reaction Ru(MeCp)2* → Ru(MeCp)* + (MeCp)* on Ru(0001) precovered with 7.5 CO per nm², cell cross-section 1.59 nm^2; optB88-vdW//rev-vdW-DF2 (remark: the same calculation in rev-vdW-DF2 missed its lab check on clean surfaces' barriers; any barrier to entering the layer is left out); energy of the transition state relative to the gas-phase reactant -0.20 eV
H2O2* → OOH* + H* on acac-precovered Mo(110) (2.3 acac/nm²), 1.75 nm² cell, acac: acetylacetonate; RPBE//rev-vdW-DF2 (remark: the layer has a lower arrangement that the search missed; only an estimate, as no saddle converged; a reactant or product has no intact minimum); energy of the transition state relative to the gas-phase reactant 0.43 eV
dissociation of adsorbed BH2OC(CH3)(CHC(CH3)(O)) into adsorbed BHOC(CH3)(CHC(CH3)(O)) and an adsorbed H atom on the (100) surface of Rh; optB88-vdW//rev-vdW-DF2 (remark: the same calculation in rev-vdW-DF2 missed its lab check); energy of the transition state relative to the gas-phase reactant -1.69 eV